{"compound": "GaIn₄P₅", "space_group": "Cm", "method": "PET-OMat-S+D3(BJ) (machine-learned potential)", "volume [Å³/atom]": 24.4}
{"compound": "MoWS₂Se₂", "space_group": "P6̄m2", "system": "-1.2% equibiaxial strain in (0001)", "method": "rev-vdW-DF2", "volume [Å³/atom]": 18.9}
{"compound": "NbTaHfC₃", "space_group": "P3m1", "method": "r2SCAN+rVV10", "density of states within about 0.2 eV of the Fermi level [states/eV per atom]": 0.254}
{"compound": "Al₁₀WTa", "space_group": "P312", "system": "-2.4% strain applied along the [112̄0] axis", "method": "SevenNet-l3i5 (machine-learned potential)", "energy relative to the unstrained cell [meV/atom]": 2.684, "uniaxial stress, positive in tension [GPa]": -2.207}
{"compound": "bcc rubidium", "method": "r2SCAN+D3(BJ)", "bulk modulus [GPa]": 3, "measured": "bulk modulus 2.5 GPa (bcc)"}
{"compound": "HfZrSr₂O₆", "space_group": "Pmm2", "method": "PBE", "energy of formation [eV/atom]": -3.33}
{"compound": "GeSnO₄", "space_group": "P4̄2₁m", "method": "PBE", "remark": "doubtful: the gap is so narrow that the bands may be inverted", "mean electron mass [m_e]": 0.13}
{"compound": "SiGe", "space_group": "Pmm2", "system": "(001) in-plane biaxial strain of +2.4%, no out-of-plane cell relaxation", "method": "PBE", "mean distance to the nearest neighbour [Å]": 2.437, "shortest distance from Ge to its first shell of neighbours [Å]": 2.449, "longest distance from Ge to its first shell of neighbours [Å]": 2.520}
{"compound": "Zn₂ZrGe", "space_group": "P4/mmm", "method": "SevenNet-0 (machine-learned potential)", "volume [Å³/atom]": 17.1}
{"compound": "Ta3NbCN3", "space_group": "Cm", "system": "at 3 GPa", "method": "PBEsol", "volume [Å³/atom]": 12.9}
{"compound": "B2 YCd", "method": "optB88-vdW", "remark": "without LO-TO splitting", "top optical phonon [cm-1]": 119}
{"compound": "Ti₃ZrSi₄", "space_group": "Pm", "method": "PET-OMAD-S (machine-learned potential)", "energy of formation [eV/atom]": -0.88}